At the r2SCAN+rVV10 with HSE06 band edges level, P6/mmm NbB₂(101̄1)/P2₁/c La₂SiO₅(010) (remark: this method failed a lab check: a barrier's change between two metals on one substrate) shows a Schottky barrier Φn of 2.65 eV and a Schottky barrier Φp of 3.59 eV. According to evGW0 from r2SCAN, YAlTe3 (Pnma) has a lowest direct quasiparticle bandgap at the evGW₀ level of 2.07 eV. At the r2SCAN+rVV10 level, P6₂22 NbSi₂(101̄0)/Fm3̄m K₂PtCl₆(110) shows a shortest interatomic distance across the interface of 2.40 angstrom and an interface dipole of -1.72 eV. At the r2SCAN+rVV10 with HSE06 band edges level, P42/mnm IrO2(110) on I4/mmm Sr2TiO4(001) (remark: this method failed a lab check: a barrier's change between two metals on one substrate) shows a Schottky barrier Φn of 1.35 eV and a Schottky barrier Φp of 2.18 eV.